Computed values

Zr4Ru3PtGe4 (space group Pm) was studied in PET-OMat-S (machine-learned potential), where its formation energy equals -0.80 eV/atom.